Calculated properties

## Ga₄Sc₄O₁₁ (P1)
r²SCAN results
theoretical band gap: 2.22 eV